Calculated properties

LAK on r²SCAN geometries run on amorphous In-Ga oxide (In:Ga = 1:5), O atom (bonded to 2 In and 1 Ga at 1.88 to 2.20 Å), defect-free, quenched sample 2 (remark: such values missed their lab check; a learned potential made the glass) finished: ¹⁷O quadrupole coupling constant (C_Q) = 5.10 MHz
B2GP-PLYP-D3(BJ)//ωB97X-D3(BJ) run on gas-phase dissociation B(NMe2)2 → B(NMe2) + NMe2 (remark: not checked against measurements) finished: ΔE_diss(0 K) = 3.34 eV
ωB97M-V/C-PCM//B3LYP-D4 with no outer waters run on reaction of [Sr(H2O)9]²⁺ with NO3⁻ in water to give [Sr(NO3)(H2O)8]⁺ and H2O, ligand, in any protonation state: nitrate (remark: the same calculation in ωB97M-V/SMD missed its lab check) finished: log10 of the stability constant at 25 °C = 0.3
HSE06 (partly with r²SCAN force constants) + T-matrix and Boltzmann transport run on 4H-SiC [P63mc], Y on C's site, 4H polytype, quasi-cubic (k) C site, charge +2, 1 unpaired electron, Y relaxed off the site, no free-carrier scattering, 1e20 defects/cm³, averaged over directions (remark: the same calculation in r2SCAN missed its lab check on dopants that give free carriers; the defect's scattering is probably a little low; leaves out scattering by the defect's spin or reorientation; from a small supercell, whose images affect the defect strongly) finished: relative reduction in κph (300 K) = 76 %, thermal resistivity increment ΔW (300 K) = 6.6 m K/kW
PBE0-D3(BJ)//ωB97X-D3(BJ) run on gas-phase ion-pair formation e⁻ + SnCl2(OtBu) → SnCl(OtBu)⁺ + Cl⁻ + e⁻ (remark: not checked against measurements) finished: thermochemical threshold at 0 K = 7.19 eV
r2SCAN run on amorphous In-Zn oxide (In:Zn = 2:1), O atom (bonded to 4 In; 3.02 Å from the defect) at an O vacancy holding two H (charge 0; as two H on metals; the missing O was bonded to 2 In and 2 Zn; nearest metals In at 2.1 Å, Zn at 2.2 Å, Zn at 2.3 Å, In at 2.3 Å and Zn at 3.3 Å) (remark: not checked against measurements; a learned potential made the glass; with the core hole its sign may differ) finished: O 1s binding energy shift in the initial-state approximation, relative to the O mean in the pristine film = 0.32 eV, ΔEB(O 1s, initial state) with respect to the same site in the defect-free cell = -0.04 eV
rev-vdW-DF2//r²SCAN+rVV10 run on bare Cu(111) surface, reaction [C2H3O2]* + Hf(NEtMe)4 → NEtMe* + [C2H3O2]Hf(NEtMe)3* (Hf(NEtMe)4 = tetrakis(ethylmethylamido)hafnium) at a full inhibitor layer of acetic acid (bound by AcOH → C2H3O2* + ½ H2; 6.7 per nm²), less one molecule per cell,, simulation cell cross-section 1.48 nm² (remark: not checked against measurements; an unconfirmed saddle) finished: TS energy relative to separated reactants = 1.23 eV, surface reaction barrier starting from the adsorbed state = 1.86 eV
B2GP-PLYP-D3(BJ)//ωB97X-D3(BJ) run on gas-phase dissociation GaCpCl2 → GaCpCl + Cl (remark: not checked against measurements) finished: ΔE_diss(0 K) = 4.15 eV
DLPNO-CCSD(T)/CBS//B3LYP-D4 plus ωB97M-V/SMD solvation run on reaction of HF2⁻(aq) with the low-k SiOCH model cluster SiF3-CH3 that cleaves the Si–C bond, microsolvated by 2 extra waters, 1 mol/L etchant, associative route (remark: this method missed its lab check; in ωB97M-V/SMD it lies below a neighboring minimum, so is no barrier from that side) finished: ΔG(TS2, Si–F formation + H transfer) vs. separated reactants at 25 °C = 49.0 kJ mol⁻¹
rev-vdW-DF2//r²SCAN+rVV10 run on TiN(111) covered by a complete O layer continuing the N sublattice, with H on one third of the O atoms, Hf(NO3)4 adsorbed, simulation cell cross-section 0.93 nm² (remark: not checked against measurements; includes a rearrangement of the surface) finished: molecular E_ads, negative for exothermic adsorption = -1.50 eV
ωB97M-V//ωB97X-D3(BJ) run on gas-phase dissociative electron attachment e⁻ + GeMe3(NMe2) → GeMe3 + NMe2⁻ (remark: not checked against measurements) finished: thermochemical threshold at 0 K = 2.76 eV
PBEsol run on Σ27 (115)[1-10] symmetric tilt grain boundary in diamond-cubic C (remark: not checked against measurements; a lower structure may exist) finished: interfacial work of separation = 8.14 J m-2
r2SCAN run on bixbyite In2O3 [Ia-3, cubic], Fe in an interstitial position, in the lowest-energy configuration along its migration path (remark: not checked against measurements) finished: relaxation volume (charge state +3, electron reservoir at the VBM) = 11.8 Å³, trace of the relaxation volume tensor for q = +3, EF at the CBM = 28.0 Å³
r²SCAN+rVV10 run on pristine MgO (100) facet, F atom (bonded to 2 Mg of the surface) of reacted F2 (split into 2 × F (on Mg)), adsorbed at an areal density of 0.71/nm² (remark: other products may be lower) finished: shortest F–Mg bond length to the surface = 1.97 Å, maximum F–Mg bond distance to the substrate = 2.01 Å, height above the topmost non-hydrogen atom of the adsorbate-free surface = 1.7 Å
r²SCAN+SOC + Boltzmann transport with a constant mean free path run on CaPdCd [Pnma, orthorhombic], r²SCAN meta-GGA geometry, axes labelled c, a, b from longest to shortest (remark: the same calculation in r2SCAN missed its lab check) finished: nH(295 K) from the magnitude of the mean Hall coefficient = 3.81 ×10²² cm⁻³, Hall mobility at 295 K divided by the mean free path in nm = 1.04 cm² V⁻¹ s⁻¹
harmonic transition-state theory on r²SCAN+rVV10//rev-vdW-DF2 run on dissociation of adsorbed H2O into adsorbed OH and H on the Co/Si-terminated CoSi(100) surface (remark: the same calculation in rev-vdW-DF2 missed its lab check on barriers; the energy of spin polarization is rev-vdW-DF2's; the slab's lower magnetic state isn't used) finished: log10(k_rev/s⁻¹) at 300 °C, per site at unit coverages = 1.4